La substituting for W (LaW) in wolframite-type MgO₄W (1 in 8) was studied in PBEsol (remark: doubtful: two programs disagree under PBEsol), where its substitution energy equals 5.33 eV.
Fe substituting for Mn in WMn4Al in F-43m (1 in 16) was studied in PBEsol, where its substitution energy equals 0.07 eV.
Te substituting for P (TeP) in Al₃As₄In₂P in P1, triclinic (1 in 4) was studied in LDA (remark: doubtful: it includes the strain energy of another functional's geometry), where its substitution energy equals 1.13 eV.
N substituting for O (NO) in AuNi₃O in Pm3̄m, cubic (1 in 7) was studied in PBEsol, where its substitution energy equals 0.19 eV.
Within PBEsol, Al substituting for Ge (site 2 of 2) in Y2Ge in P31m (1 in 9) is found to have a substitution energy of 1.37 eV.
Within r2SCAN+D3(BJ)-ATM, Sn substituting for In in Sr2Pt4Zn3In in P-4m2 (1 in 4) is found to have a substitution energy of -0.07 eV.
Within MACE-MPA-0 (machine-learned potential), O substituting for N (ON) in CHf₂N in I4₁/amd, tetragonal (1 in 8) is found to have a substitution energy of -1.52 eV.
Nb substituting for Zr (NbZr) in cubic BaO₃Zr in Pm3̄m, cubic (1 in 8) was studied in PBEsol, where its substitution energy equals 2.43 eV.
Se substituting for Te in Hf3S5Te in P3m1 (1 in 4) was studied in OFR2 (remark: doubtful: it includes the strain energy of another functional's geometry), where its substitution energy equals -0.92 eV.
Cl substituting for Se (ClSe) in PbSe₂ in I4/mcm, tetragonal (1 in 16) was studied in LDA (remark: doubtful: it includes the strain energy of another functional's geometry), where its substitution energy equals -0.70 eV.
Zn substituting for Au (ZnAu) in Au₂CrPd₉ in P4/mmm, tetragonal (1 in 4) was studied in MACE-MPA-0 (machine-learned potential) (remark: not the ground state), where its substitution energy equals -1.07 eV.
Sn substituting for In (SnIn) in In₂MgSr₂ in P4/mbm, tetragonal (1 in 12) was studied in r2SCAN, where its substitution energy equals -0.51 eV.
Within GAM, Mg substituting for Sn in chalcopyrite CdSnP2 in I-42d (1 in 8) is found to have a substitution energy of 1.78 eV.
Fe substituting for In (FeIn) (site 1 of 2) in BInP₂ in P3m1, trigonal (1 in 8) was studied in r2SCAN, where its substitution energy equals -1.11 eV.
In substituting for Ge (InGe) in Ag₂GeS₃ in Cmc2₁, orthorhombic (1 in 6) was studied in SevenNet-l3i5 (machine-learned potential), where its substitution energy equals -0.13 eV.
Within rVV10, Ta substituting for Hf (TaHf) (site 2 of 2) in Hf₂Pt₂S₃Se₅ in P3m1, trigonal (1 in 8) is found to have a substitution energy of 1.98 eV.
Within SevenNet-0 (machine-learned potential), Bi substituting for Se (site 2 of 3) in La3CuSiSe7 in P63 (1 in 14) is found to have a substitution energy of 2.68 eV.
Ta substituting for Y (TaY) in Mg₇RuY₃ in P6₃/mmc, hexagonal (1 in 12) was studied in r2SCAN+SOC (remark: doubtful: it includes the strain energy of another functional's geometry), where its substitution energy equals 1.96 eV.
Re substituting for Si (ReSi) in cubic CaO₃Si perovskite (1 in 8) was studied in r2SCAN+D3(BJ)-ATM, where its substitution energy equals 5.66 eV.
Within HSE06, La substituting for Y (LaY) in AuSiY in P6₃mc, hexagonal (1 in 8) is found to have a substitution energy of 0.13 eV.
Within r2SCAN+SOC, P substituting for N (PN) in MAX-phase InNZr₂ (1 in 8) (remark: doubtful: it includes the strain energy of another functional's geometry) is found to have a substitution energy of 1.79 eV.
Within PBEsol, Hg substituting for In in InSnBi in F-43m (1 in 8) is found to have a substitution energy of -0.06 eV.
Zn substituting for Al (ZnAl) (next to 4 Rh and 4 Ru) in Al₄RhRu₃ in P4/mmm, tetragonal (1 in 16) was studied in r2SCAN+SOC, where its substitution energy equals 1.63 eV.
Co substituting for Cu in Y4RuCu2Zn in R-3m (1 in 8) was studied in r2SCAN, where its substitution energy equals 0.61 eV.
Within HSE06, Hg substituting for Al (12-fold site) in Au7Al5 in C2/m (1 in 15) is found to have a substitution energy of 1.22 eV.
Within r2SCAN, Bi substituting for Ru (BiRu) (site 1 of 2) in Ba₄O₁₀Ru₃ in Cmce, orthorhombic (1 in 6) is found to have a substitution energy of 1.78 eV.
Within r2SCAN, Sb substituting for Se (site 1 of 4) in TaMoS2Se2 in P3m1 (1 in 12) (remark: doubtful: it includes the strain energy of another functional's geometry) is found to have a substitution energy of 2.03 eV.
Gd substituting for Zr (GdZr) in t-O₂Zr (1 in 8) was studied in PBEsol, where its substitution energy equals 2.38 eV.
Within PBEsol, Hf substituting for Zn in ilmenite-type ZnSnO3 in R-3 (1 in 8) (remark: doubtful: two programs disagree under PBEsol) is found to have a substitution energy of -3.76 eV.
Sb substituting for S (SbS) (site 2 of 3) in Cd₃Mg₂S₃Te₂ in Cm, monoclinic (1 in 9) was studied in PBEsol, where its substitution energy equals 2.16 eV.
Within r2SCAN, Cr substituting for In in wurtzite InAs in P63mc (1 in 18) is found to have a substitution energy of 1.26 eV.
Within HSE06, Pd substituting for Ni in HfNi4Au in F-43m (1 in 16) is found to have a substitution energy of -0.17 eV.